Computed values

Q: What does PBE0-D3(BJ)/SMD//B3LYP-D4 give for the aqueous cleavage of the Ga-N bond of Ga(OH)2(H2O)-NHGa(OH)2(H2O) (a cluster model of GaN) by HF (3 further explicit waters, etchant at 1 mol/L, a path on which the metal first binds the new group) (remark: this method missed its lab check; the metal has fewer neighbors than in many solids, so may react far more easily than its film; the metal may hold too few waters; ωB97M-V's barriers on metals are below measured ones; forms with a further bridge, which can be much lower, were left out)?
A: The Gibbs free energy of activation ΔG‡ at 25 °C for the greatest climb from the reactants or any previously reached minimum is 45.4 kJ/mol and the log10 k (Eyring, per bond, k in s⁻¹, 25 °C, 1 M etchant) is 4.8.

Q: What does HSE06 give for Zr2Sb in I4/mmm (r2SCAN structure)?
A: The specific Sharvin conductance, (001) plane is 0.247 ×10¹⁵ S/m², the specific Sharvin conductance, (100) plane is 0.496 ×10¹⁵ S/m², the specific Sharvin conductance, (110) plane is 0.440 ×10¹⁵ S/m², the specific Sharvin conductance, (101) plane is 0.487 ×10¹⁵ S/m² and the specific Sharvin conductance, (111) plane is 0.437 ×10¹⁵ S/m².

Task: estimate the r²SCAN-D4//ωB97X-D3(BJ) result for the gas-phase electron-impact dissociative ionization e + AgCl(PH<sub>3</sub>) → AgCl⁺ + PH<sub>3</sub> + 2e (remark: not checked against measurements).
Answer: 0 K thermochemical limit for the reaction 11.46 eV

Q: What does detailed balance with unit sticking on RPBE//rev-vdW-DF2 give for CH<sub>3</sub>C(CH<sub>2</sub>)OH/Mo(110) (remark: the same calculation in rev-vdW-DF2 missed its lab check on binding energies)?
A: The log10 of the desorption rate constant in s⁻¹ at 200 °C is 10.7, the log10 of the desorption rate constant in s⁻¹ at 300 °C is 12.0 and the log10 of the desorption rate constant in s⁻¹ at 400 °C is 12.9.

Q: What does transition-state theory on rev-vdW-DF2//r²SCAN+rVV10 (no better than guessing on published processes) give for the initial uptake of tricarbonyl(trimethylenemethane)ruthenium after the inhibitor aniline (100 Pa; a layer with a one-molecule gap in each cell wherever it stays) on clean TiN(100) vs. a-SiO<sub>2</sub> with 4.1 OH/nm² (precursor pressure of 10 Pa) (remark: this method missed its lab check on sticking probabilities; first steps on ideal surfaces, not a film's selectivity; one patch of a glass that a learned potential made; the limits are for a further step that takes 1 s or no time; the reference surface relaxed to a lower form; the slab has a lower form; this approach missed its lab check on selectivity; uptake on TiN(100) is rough)?
A: The lower-bound log₁₀ uptake-rate ratio, TiN(100)/SiO<sub>2</sub>, at 150 °C is -13.6, the lower-bound log₁₀ uptake-rate ratio, TiN(100)/SiO<sub>2</sub>, at 250 °C is -13.5, the lower-bound log₁₀ uptake-rate ratio, TiN(100)/SiO<sub>2</sub>, at 350 °C is -13.3, the upper limit of the base-10 logarithm of the uptake rate on TiN(100) relative to SiO<sub>2</sub> at 150 °C is -5.4, the upper limit of the base-10 logarithm of the uptake rate on TiN(100) relative to SiO<sub>2</sub> at 250 °C is -2.4 and the upper limit of the base-10 logarithm of the uptake rate on TiN(100) relative to SiO<sub>2</sub> at 350 °C is 0.0.

Task: estimate the HSE06 (partly with r²SCAN force constants) + T-matrix and Boltzmann transport result for Ni at the Zn position in wurtzite ZnO (1 × 10^20 defects per cm^3, each with charge +1 and 3 unpaired electrons, no phonon scattering by free carriers) (remark: the same calculation in r2SCAN missed its lab check on dopants that give free carriers; the defect's scattering is probably a little low; leaves out scattering by the defect's spin or reorientation).
Answer: mean defect-induced phonon scattering rate at 1.5 THz 0.37 ns⁻¹, mean defect-induced phonon scattering rate at 2 THz 1.2 ns⁻¹, mean defect-induced phonon scattering rate at 3 THz 8.6 ns⁻¹ and mean defect-induced phonon scattering rate at 4 THz 17 ns⁻¹

Task: estimate the optB88-vdW//rev-vdW-DF2 result for the reaction Ru(dmpd)2* → Ru(CH3C(CH)CHC(CH2)CH3)(dmpd)* + H* on Ru(0001) precovered with 3.8 NH per nm² (1.59 nm² cell, dmpd: 2,4-dimethylpentadienyl) (remark: the same calculation in rev-vdW-DF2 missed its lab check on clean surfaces' barriers; the barrier may be too low, as DFT didn't follow the whole path).
Answer: E<sub>TS</sub> − E<sub>IS</sub>, with the adsorbed reactant as initial state 0.41 eV

Task: estimate the transition-state theory on optB88-vdW//r²SCAN+rVV10 result for the reaction [C7H5O2]* + Ru(tmm)(CO)3 → [C7H5O2]Ru(tmm)(CO)2* + CO (Ru(tmm)(CO)3 = tricarbonyl(trimethylenemethane)ruthenium) at a full inhibitor layer of benzoic acid (bound by PhCOOH + OH* → C7H5O2* + H2O; 0.7 per nm²) on methylated amorphous SiO2 (a model of SiOCH), with 2.8 Si-CH3 and 1.4 OH per nm² (1.45 nm² cell, gas at 10 Pa) (remark: not checked against measurements; an unconfirmed saddle; one patch of a glass that a learned potential made; the slab may have a lower form; with estimated vibrations).
Answer: log10 of the surface reaction rate constant relative to the adsorbed state, k in s⁻¹, T = 250 °C -4.4

Q: What does binary-encounter-Bethe (BEB) theory on Hartree-Fock orbitals with an ωB97M-V threshold give for gaseous SiCl4(NHMe2) (name: tetrachloro(dimethylamine)silicon) (remark: not checked against measurements)?
A: The total electron impact ionisation cross-section at 100 eV is 21.8 Å², the total electron impact ionisation cross-section at 200 eV is 17.1 Å², the total electron impact ionisation cross-section at 500 eV is 9.86 Å² and the total electron impact ionisation cross-section at 1000 eV is 5.93 Å².

Task: estimate the HISS result for oxygen vacancy in amorphous indium–gallium–zinc oxide (In:Ga:Zn atomic ratio 1:4:1) (realization no. 4 of the 174-atom cell, electron chemical potential at the CBM, atomic reference ½O<sub>2</sub>) (remark: a learned potential made the glass; not checked against measurements).
Answer: sum of the lowest formation energy and the long-range migration barrier, charge +2 5.10 eV

Task: estimate the rev-vdW-DF2 result for an adlayer of SiCl on Si-terminated NiSi2(111) (1.15 nm² cell).
Answer: electron work function at a surface coverage of 10.4 nm⁻² 5.71 eV and average QTAIM (Bader) charge per adsorbate at 10.4 nm⁻² 0.05 e

Q: What does r²SCAN-D4//ωB97X-D3(BJ) give for the gas-phase dissociative ionization e⁻ + ReMe4 → ReMe3⁺ + CH3 + 2 e⁻ (remark: not checked against measurements)?
A: The 0 K thermochemical limit for the reaction is 8.91 eV.

Task: estimate the HSE06 on r²SCAN geometries result for an O atom (bonded to 2 In and 1 Ga; 2.82 Å from the defect) at an O vacancy (charge 0; the missing O was bonded to 2 In and 1 Ga; nearest metals Ga at 1.4 Å, In at 1.7 Å, In at 2.3 Å, Ga at 3.3 Å and Zn at 3.8 Å) in amorphous InGaZnO4 of low density (4.75 g/cm³) (remark: such values missed their lab check; a learned potential made the glass).
Answer: ¹⁷O quadrupolar coupling constant C_Q 5.48 MHz

Task: estimate the r²SCAN+rVV10 on rescaled rev-vdW-DF2 geometries result for the NiSi(111) slab with one Cu atom substituted at the Si site 4.9 Å below its Ni/Si-terminated surface (b < a < c setting) (remark: the same calculation in rev-vdW-DF2 missed its lab check on pure metals).
Answer: substitutional energy of Cu at the Si site (μ_Cu and μ_Si from the pure solids) 1.28 eV

Q: What does RPBE give for a Si dangling bond (backed by three C) near the interface of SiO2 on the polar faces of 4H-SiC (0.8 Å into the 4H-SiC from interface 1, the Si face, (0001), of 4H-SiC against SiO2, total charge 0, reaction: Si• + H2O → Si-OH + H) (remark: one path at one site in one model; the released atom ends up bonded, not free; not checked against measurements)?
A: The E<sub>IS</sub> − E(DB⁰) − E(H<sub>2</sub>O, gas) is 0.18 eV, the apparent activation energy relative to the separated neutral dangling bond and gas-phase H<sub>2</sub>O is 1.58 eV and the energy change from the isolated neutral dangling bond and gaseous H<sub>2</sub>O to the final state is -0.81 eV.

Task: estimate the RPBE//rev-vdW-DF2 result for loss of one I atom from adsorbed SiFI to the surface, forming SiF* and I*, on Si-terminated TiSi<sub>2</sub> (C54) (111) (remark: the saddle has no imaginary mode on a rigid slab).
Answer: E<sub>TS</sub> − E<sub>IS</sub>, with the adsorbed reactant as initial state 0.55 eV

Q: What does harmonic transition-state theory on optB88-vdW//rev-vdW-DF2 give for the reaction CCCH2CH(O)O* → CCCH2CHO* + O* on W(110) (remark: the same calculation in rev-vdW-DF2 missed its lab check on barriers)?
A: The log10 of the forward rate constant in s⁻¹ at 200 °C is 8.7, the log10 of the forward rate constant in s⁻¹ at 300 °C is 9.5, the log10 of the forward rate constant in s⁻¹ at 400 °C is 10.2 and the lg(k<sub>rev</sub>/s⁻¹) at 300 °C, site-normalised, unit coverages is 1.6.

Q: What does r²SCAN+rVV10 give for a shorted capacitor of wurtzite Al0.67Sc0.33N (0001) between B-ended TiB2(0001) electrodes (8 cation planes thick, ordered alloy with zigzag chains of the rarer cation, AlB2-type TiB2 strained to fit the film, abrupt single-domain model, planes counted from the interface that the polarization points away from) (remark: not checked against measurements; the electrode is strained by up to 6.8%; an electrode reconstructed)?
A: The DOS at the Fermi level in cation layer 1 is 0.016 per eV per cation, the DOS at the Fermi level in cation layer 2 is 0.0014 per eV per cation, the DOS at the Fermi level in cation layer 3 is 0.00019 per eV per cation, the DOS at the Fermi level in cation layer 4 is 4.2e-05 per eV per cation, the DOS at the Fermi level in cation layer 5 is 0.00033 per eV per cation and the DOS at the Fermi level in cation layer 6 is 0.00090 per eV per cation.

Q: What does RPBE give for Ir/Ir(111), single adatom at a B-type step (remark: the same calculation in r2SCAN+rVV10 missed its lab check on metal adatoms)?
A: The adatom adsorption energy at the lower step edge, referenced to the isolated atom (negative if bound) is -5.719 eV.

Q: What does PBEsol ΔSCF on r²SCAN+rVV10 geometries give for a C atom (bonded to 3 H and C; one of 3 alike) of intact adsorbed tBuOH on Al<sub>2</sub>O<sub>3</sub> (amorphous, 7.2 surface OH per nm²) (at a coverage of 0.90/nm²) (remark: not checked against measurements; one small patch, and a learned potential made the glass; the surface is metastable, as it has a lower form)?
A: The core-level C 1s binding-energy shift (relative to C bonded to 3 H and C in gaseous tBuOH) is 0.27 eV.

Q: What does PBE0-D3(BJ)//ωB97X-D3(BJ) give for the gas-phase ion-pair formation e⁻ + Ge(NHMe)(NEtMe) → Ge(NHMe)⁻ + NEtMe⁺ (rearranged) + e⁻ (remark: not checked against measurements; a ground state's spin is unsure)?
A: The 0 K thermochemical limit for the reaction is 7.89 eV.

Q: What does rev-vdW-DF2 give for carbon atom replacing oxygen in a free-standing BiOCl monolayer (remark: such values missed their lab check)?
A: The (2+/2-) thermodynamic transition level above the valence band edge is 1.63 eV, the (2+/2-) thermodynamic transition level below the conduction band edge is 1.12 eV and the absolute (+2/-2) transition level (vacuum level = 0) is -6.03 eV.

Task: estimate the transition-state theory on r²SCAN+rVV10 result for the reaction N-H* + PH3 → N-PH2* + H2 on amorphous Si3N4 with 4.3 NH2 and 4.3 NH per nm² (1.16 nm² cell, gas at 10 Pa) (remark: this method missed its lab check on sticking probabilities; its edge-sharing tetrahedra may be unusually reactive; one patch of a glass that a learned potential made; the slab has a lower form).
Answer: log10 of the net rate per site in s⁻¹ at 150 °C, ignoring competing reactions -24.1, log10 of the net rate per site in s⁻¹ at 250 °C, ignoring competing reactions -19.4, log10 of the net rate per site in s⁻¹ at 350 °C, ignoring competing reactions -16.2 and log10 of the net rate per site in s⁻¹ at 450 °C, ignoring competing reactions -13.9

Q: What does CCSD(T)//ωB97X-D3(BJ) give for CF<sub>2</sub>Br⁺ formation from gas-phase CF<sub>2</sub>ClBr (e⁻ + CF<sub>2</sub>ClBr → CF<sub>2</sub>Br⁺ + Cl + 2e⁻)?
A: The 0 K thermochemical limit for the reaction is 11.78 eV.